Computed values

HfO2(001) (monoclinic, hydroxylated, 7.6 bridging OH/nm²), band of the Hf-O stretch of O bonded to three Hf (mixed with the antisymmetric Hf-O stretch of O bonded to three Hf; the lower in wavenumber of 2 such; one mode per cell) at the reacting site after the step O-H* + O-HfCl3* → (O)2HfCl2* + HCl (earlier: HfCl4 binds at O-H and loses Cl as HCl; one surface proton had also moved), 1.1 nm² cell / PBEsol (remark: the product may have lower forms) / mean length of the bonds involved in the stretch: 2.156 Å
wet chemical oxidation of the In-As bond in InAs (cluster model In(OH)2(H2O)-AsH2) by aqueous Br2, 3 further explicit waters, etchant at 1 mol/L, an alternative to the lowest path found, multistep oxidation / ωB97M-V/SMD//B3LYP-D4 (remark: this method missed its lab check; rough, as a constrained structure stands in for a saddle; the metal has fewer neighbors than in many solids, so may react far more easily than its film; the metal may hold too few waters; ωB97M-V's barriers on metals are below measured ones) / activation free energy at 25 °C (largest rise from the reactants or any earlier minimum): 5.3 kJ/mol
OH-covered (0001) face of α-Al2O3 bearing 15.3 bridging OH groups per square nanometre, ordered monolayer of the aminosilane C15H36N2Si (O-H* + R-SiMe2(NMe2) → O-SiMe2R* + HNMe2, R = 11-aminoundecyl), 2.56 molecules per nm², 2 per cell / r2SCAN+rVV10 on rev-vdW-DF2 geometries (remark: this kind of calculation missed its lab check; such changes were mostly too negative) / coating-induced work function change Δφ from the vacuum level shift under flat-band conditions: 0.54 eV
amorphous ternary oxide containing indium and gallium in a mole ratio of 1 to 2, O atom (bonded to 3 Ga; 2.63 Å from the defect) at an O vacancy holding one H (charge -1; as H on metal; the missing O was bonded to 2 In and 1 Ga; nearest metals In at 1.9 Å, In at 1.9 Å, Ga at 1.9 Å, In at 3.3 Å and Ga at 3.5 Å) / r2SCAN (remark: such values missed their lab check; a learned potential made the glass; metals trap two of the electrons, and in HSE06 such forms are almost never as stable as charge +1) / NQCC C_Q for ¹⁷O: 4.87 MHz / EFG asymmetry parameter η: 0.34